Computed values

Compound; Space group; Functional; Remark; Result
Cs2CuMnI5Cl; Fmm2; r2SCAN+rVV10; doubtful; conduction-band effective mass 0.43 m_e
Ta2IrAl3; P63/mmc; rev-vdW-DF2; -; average DOS within approximately ±0.4 eV of the Fermi level 0.544 states/eV per atom